Simulation summary

triclinic ordered Hf₀.₅Ti₀.₅Nb₀.₅Ta₀.₅C₂ [#2] by BEEF-vdW -> electronic density of states near the Fermi level (within about 0.4 eV) 0.298 states/eV per atom
tetragonal VScNO [#123] by GGA-PBEsol -> electronic density of states near the Fermi level (within about 0.4 eV) 0.378 states/eV per atom, maximum atom-resolved spin moment 1.934 μ_B
NiPtAg4Cu10 [Pm], +3% uniaxial strain along [001], other dimensions held by r²SCAN -> electronic density of states near the Fermi level (within about 0.4 eV) 0.382 states/eV per atom, energy difference ΔE with respect to the unstrained lattice 8.136 meV atom⁻¹, applied uniaxial stress (σ > 0 for tension) 6.327 GPa
tetragonal Fe₉PdPt₂ [#123] by GGA-PBEsol -> electronic density of states near the Fermi level (within about 0.4 eV) 1.189 states/eV per atom, DOS spin polarization near E_F -37.92 %, maximum atom-resolved spin moment 2.669 μ_B
WTa3Co7Cu [P3m1] by r²SCAN -> electronic density of states near the Fermi level (within about 0.4 eV) 0.999 states/eV per atom, DOS spin polarization near E_F -12.79 %, maximum atom-resolved spin moment 1.507 μ_B
trigonal ordered V₃Te₀.₅Se₀.₅ [#147] by MS0 -> electronic density of states near the Fermi level (within about 0.4 eV) 0.607 states/eV per atom
Ge6Si5C5 [Cm], at 6 GPa by OFR2 -> electronic density of states near the Fermi level (within about 0.4 eV) 0.214 states/eV per atom
orthorhombic Pd₃Rh₃ScY₅ [#44] by r2SCAN+SOC -> electronic density of states near the Fermi level (within about 0.4 eV) 0.519 states/eV per atom
orthorhombic Al₆PtRh₅ [#65] by GGA-PBEsol -> electronic density of states near the Fermi level (within about 0.4 eV) 0.315 states/eV per atom, G_Hill 95.23 GPa, E_VRH 248.2 GPa, isotropic Poisson ratio (VRH) 0.303, polycrystalline longitudinal sound velocity 6.107 km/s, speed of sound (shear waves, polycrystal) 3.246 km/s
hexagonal Ta₆HfP₄ [#187] by GGA-PBEsol -> electronic density of states near the Fermi level (within about 0.4 eV) 0.655 states/eV per atom
ZrCr6Ge6 [P6/mmm] by GGA-PBEsol -> electronic density of states near the Fermi level (within about 0.4 eV) 0.844 states/eV per atom
trigonal ordered HfS₀.₂Se₀.₈Te [#156] by rev-vdW-DF2 -> electronic density of states near the Fermi level (within about 0.4 eV) 0.260 states/eV per atom
Zr4VMo5Ir2 [Amm2], +3.6% shear strain between [100] and [001] by GGA-PBEsol -> electronic density of states near the Fermi level (within about 0.4 eV) 0.823 states/eV per atom, energy difference ΔE with respect to the unstrained lattice 4.514 meV atom⁻¹, τ_shear 2.353 GPa
trigonal ordered AuGaSe₁.₇₅Te₀.₂₅ [#156], on the lattice of In4Ga4Se7Te by r2SCAN+D3(BJ) -> electronic density of states near the Fermi level (within about 0.4 eV) 0.544 states/eV per atom
orthorhombic Fe₄NbHf₂Ge₄ [#71], no spin by LDA -> electronic density of states near the Fermi level (within about 0.4 eV) 1.021 states/eV per atom
monoclinic Al₄Pt₃CoNb₄ [#6] by vdW-DF2 -> electronic density of states near the Fermi level (within about 0.4 eV) 0.641 states/eV per atom
trigonal Pt₂Co₉Fe [#156], +3% biaxial strain in the (11-20) plane, other dimensions held by GGA-PBEsol -> electronic density of states near the Fermi level (within about 0.4 eV) 1.002 states/eV per atom, DOS spin polarization near E_F -61.59 %, maximum atom-resolved spin moment 2.775 μ_B, energy difference ΔE with respect to the unstrained lattice 32.22 meV atom⁻¹, average in-plane stress (tensile positive) 13.70 GPa
orthorhombic Pb₂V [#70] by r²SCAN -> electronic density of states near the Fermi level (within about 0.4 eV) 0.733 states/eV per atom
orthorhombic Hg₂Sn₅Se₃Te₄ [#44] by WC -> electronic density of states near the Fermi level (within about 0.4 eV) 0.338 states/eV per atom
LiNbIrAl [P-42m] by r2SCAN+SOC -> electronic density of states near the Fermi level (within about 0.4 eV) 0.190 states/eV per atom
trigonal ordered SnSSe₀.₂₅Te₀.₇₅ [#156], -1% biaxial strain in the (0001) plane by rev-vdW-DF2 -> electronic density of states near the Fermi level (within about 0.4 eV) 0.397 states/eV per atom, energy difference ΔE with respect to the unstrained lattice 1.853 meV atom⁻¹, average in-plane stress (tensile positive) -1.050 GPa
rhombohedral SnNi₅ [#155], spins ferromagnetic by AM05 -> electronic density of states near the Fermi level (within about 0.4 eV) 1.523 states/eV per atom, maximum atom-resolved spin moment 0.004 μ_B
monoclinic ordered MoSSe₀.₅Te₀.₅ [#11] by LDA -> electronic density of states near the Fermi level (within about 0.4 eV) 0.317 states/eV per atom
PbHgTe2 [C2/m] by r²SCAN -> electronic density of states near the Fermi level (within about 0.4 eV) 0.306 states/eV per atom